DFT results

formula	space group	case	functional	result
SrCaAu2Sn2	P-3m1	-	r²SCAN	volume 25.5 Å³/atom
RuCu	Amm2	-	r²SCAN	formation energy 0.25 eV/atom
Al2S2Te	I41md	-	PBEsol	volume 24.8 Å³/atom
Zr5Co	P4/mmm	+4.5% shear strain between [100] and [001]	HSE06	lowest optical phonon at the zone centre (negative if imaginary) 64.71 cm⁻¹